First-principles data

Q: What does PBEsol give for the (100) LiFeP surface (space group P4/nmm, tetragonal) (film thickness 5.5 Å) (remark: doubtful)?
A: The calculated band gap is 0.00 eV.

Q: What does PET-OMat-S (machine-learned potential) give for a Zr dopant on a Ti site (Zr_Ti) (site 3 of 3) in HfTi3C2N2 (space group Pm, monoclinic) (substituted fraction x = 1/12)?
A: The substitutional energy is 0.28 eV.

Q: What does PBE+D3(BJ) give for TaMoS4 (space group P-6m2)?
A: The C33 is 66.50 GPa and the C44 is 13.40 GPa.

Task: estimate the PBEsol result for a neutral C-on-N antisite in CsNC (space group Amm2) (36-atom cell).
Answer: mean radial shift ⟨Δr⟩ of the defect's first neighbours (negative if inward) 0.113 Å and largest host-atom relaxation distance 0.113 Å

In experiments on GaAs (F-43m), the electron affinity is 4.07 eV (p-type).
Q: What does PBE give for the (001) SC16 gallium arsenide surface (space group Pa-3, cubic) (film thickness 7.1 Å)?
A: The electron affinity χ is 3.93 eV.

Q: What does SevenNet-0 (machine-learned potential) give for the (001) rock salt manganese(II) oxide surface (space group Fm-3m, cubic) (film thickness 4.3 Å) (remark: not the ground state)?
A: The γ_surf is 0.51 J/m².

Experimentally, Cu (Fm-3m) has a mean surface energy of 1.7 J/m² (approximate, solid-vapour).
Task: estimate the PBE result for the (0001) surface of hcp Cu (space group P63/mmc) (6.2 Å film).
Answer: γ_surf 1.31 J/m²

In the lab, PbFCl (P4/nmm) shows a formation enthalpy of -534.7 kJ/mol (298 K).
Task: estimate the RPBE result for matlockite (PbFCl).
Answer: ΔH_f -1.88 eV/atom

Task: estimate the LDA result for MgZnGe2O6 (space group R3, rhombohedral).
Answer: cell volume per atom 9.6 A^3/atom

Task: estimate the HSE06 result for cubic perovskite strontium metasilicate.
Answer: calculated width of the largest electronic gap close to E_F 4.635 eV and calculated highest occupied to lowest unoccupied eigenvalue gap 4.635 eV

Q: What does PET-OMat-S (machine-learned potential) give for a neutral Hf-site vacancy (V_Hf) in ordered Hf0.5Ti0.5C (space group R-3m, rhombohedral) (28-atom supercell, elemental reference states)?
A: The defect formation enthalpy ΔH_f is 8.60 eV.

In the lab, the (110) surface of InSb (F-43m) shows an ionisation energy of 4.77 eV (single crystal, (110) face, 300 K, p-type, 5e14 cm-3, photoelectric emission).
Q: What does HSE06 give for the (110) indium antimonide-I surface (film thickness 9.4 Å)?
A: The VBM depth below vacuum is 4.95 eV.

Task: estimate the PBE+D3(BJ) result for a sheet of TaSSe (space group P21/m, monoclinic) (3L).
Answer: energy of cleavage 0.56 J/m²

Q: What does PBE0@PBE give for the (110) surface of GeSiO4 (space group C2221) (5.0 Å film)?
A: The electron affinity χ is 3.03 eV.

Task: estimate the PBE result for KRbMn2F6 (space group Fm-3m) (remark: not the ground state).
Answer: largest atomic spin magnetic moment 4.214 μB and RbMnF3–KMnF3 mixing energy (Pm-3m endmembers as reference) 0.788 meV atom⁻¹

Q: What does r2SCAN+D3(BJ)-ATM give for a sheet of BiIr2NbS8 (space group Pmn21) (1 layer) (remark: doubtful)?
A: The VBM depth below vacuum is 6.05 eV.